Formula & Symmetry & Case & Functional & Remark & Formation energy [eV/atom] \\
\hline
Pb₃SnGe₂P₆ & P31m & - & r²SCAN+D3(BJ) & - & 0.1 \\
BaSrTiPbO₆ & Pmm2 & - & SevenNet-0 (machine-learned potential) & - & -2.4 \\
SnGeTe₂Se₂ & - & two-dimensional structure & DFT (PBEsol) & - & -0.1 \\
PdAuSn₂ & P3̄m1 & - & SevenNet-l3i5 (machine-learned potential) & - & -0.4 \\
BiSb3STe5 & Cm & sheet, 1 layer & PET-OMat-S (machine-learned potential) & doubtful: it includes the strain energy of another functional's geometry & -0.1 \\
NiNb₂S₅ & Cmcm & - & PBE+D3(BJ) & - & -1.0 \\
InGa₆As₂Sb₅ & R3m & - & DFT (PBEsol) & - & -0.1 \\
Ga₂CS & R3m & - & DFT (PBEsol) & - & 0.0 \\